Simulation summary

Formula; Symmetry; Case; Method; Remark; Result; measured
β-HgS; -; -; DFT (PBE); -; bulk elastic modulus 50 GPa; HgS (phase not stated): bulk modulus = 68.6 GPa
SnGeO₄; Cmmm, no. 65; -; DFT (PBEsol); doubtful; mean clamped-ion dielectric constant 4.663; -
TiHfSr₂O₆; Amm2, no. 38; under biaxial strain of +0.75% in the (001) plane; DFT (r2SCAN); -; "length of lattice vector a 8.020 Å; b 5.755 Å; c-axis lattice parameter 5.711 Å; mass density 6.270 g/cm³; mean NN distance 2.095 Å; minimum distance from O to its nearest neighbors 1.878 Å"; -
rock salt BaO; Fm3̄m, no. 225; -; DFT-LDA; -; E_form -2.83 eV per atom; formation enthalpy = -558.2 kJ/mol (298 K)
alpha-AgSbS₂; C2/c, no. 15; +0.75% [001] uniaxial strain; PBE0@PBE; -; calculated band-gap energy 2.79 eV; unstrained AgSbS2 (miargyrite, C2/c): band gap = 1.7 eV
In₂PAs; Pmn2₁, no. 31; under uniaxial strain of +1% in the [100] direction, other dimensions fixed; DFT (PBE); -; "elastic strain energy 0.609 meV atom⁻¹; uniaxial stress (tension positive) 0.921 GPa"; -
MoCrO₆; P2₁/m, no. 11; -; revTPSS; doubtful: it includes the strain energy of another functional's geometry; E_form -1.54 eV per atom; -
NiAuY₂O₆; P2₁/c, no. 14; -; DFT (r2SCAN); -; magnetic moment 0.10 μB per atom; -
GaBNP; R3m; -; PBE+D3(BJ); doubtful; mean clamped-ion dielectric constant 7.862; -
NiPt₂Fe; P4/mmm, no. 123; +2.25% [100]/[001] shear strain; TPSS; -; magnetic moment 1.23 μB per atom; -
BiCdBaF; P4/nmm, no. 129; -; DFT (r2SCAN); doubtful: the cell is unstable against strain in DFT; second-order elastic constant C44 15.34 GPa; -
CoVSi4; R-3m; -; DFT (PBE); -; density of states within about 0.4 eV of the Fermi energy 0.457 states/eV per atom; -